Crystal  Symmetry  Functional  Remark  Calculated VBM–CBM gap [eV]  measured
Ca4Al6WO16  I-43m  r2SCAN0  -  6.55  -
MnGeP2 (manganese germanium diphosphide)  I-42d, tetragonal  HSEsol  -  1.87  -
ZrI3 (zirconium triiodide)  Pmmn, orthorhombic  BLYP  it relaxed far from the starting structure  0.41  -
α-calcium silicon nitride  -  GGA-PBEsol  -  3.49  optical gap = 4.16 eV (orthorhombic, approximate value, diffuse reflection spectrum)